{"compound": "CCHCHCCHC* → CHCCHCHC* + C* on Ru(10-11)", "method": "optB88-vdW//rev-vdW-DF2", "remark": "the same calculation in rev-vdW-DF2 missed its lab check; the barrier may be too low, as DFT didn't follow the whole path", "forward barrier E_a,fwd, referenced to the adsorbed reactant [eV]": 1.32}
{"compound": "the reaction HCOOH* → COOH* + H* on Mo(321)", "method": "RPBE//rev-vdW-DF2", "forward barrier E_a,fwd, referenced to the adsorbed reactant [eV]": 0.45, "E_TS relative to the gas-phase reactant [eV]": -0.62}